First-principles data

[GGA-PBEsol] NiPdCoMn (Pmmm, #47): average DOS within approximately ±0.2 eV of the Fermi level = 1.234 states/eV per atom, Fermi velocity averaged over the Fermi surface = 2.397 10⁵ m/s, spin polarisation of the electronic states near the Fermi level = -9.66 %, largest local magnetic moment (spin contribution) = 3.060 μB
[r²SCAN] ZrOS (F-43m) (remark: doubtful: the cell is unstable against strain in DFT): elastic stiffness c11 = 301.7 GPa, elastic stiffness c12 = 77.20 GPa, elastic stiffness c44 = -2208 GPa